First-principles data

Ca2 Pt3 Rh1 Sn4 in P-4m2, V_{Pt}^× (4-fold site), cell size N_atoms = 30 by rev-vdW-DF2 => DOS near E_F (about ±0.4 eV) 0.474 states/eV per atom
cubic cobalt diselenide in Pa-3 by r²SCAN => density 7.382 g/cm^3, ⟨d_NN⟩ 2.402 angstrom, length of lattice vector a 5.800 angstrom, mean bond length at the Se site for 4-fold coordination 2.438 angstrom [measured: density 7.09 g/cm³ (trogtalite, pyrite type, cubic), a = 5.87 Å (trogtalite)]
As1 Ba1 Pt2 in Fddd by r²SCAN => length of lattice vector a 7.415 angstrom, b 7.418 angstrom, unit-cell edge length c 16.14 angstrom, density 9.016 g/cm^3, ⟨d_NN⟩ 2.694 angstrom, mean bond length at the As site for 4-fold coordination 2.406 angstrom
RuCo4Ni in Amm2, (110) surface, 5.3 Å film by WC => magnetic moment 1.4 μ_B/atom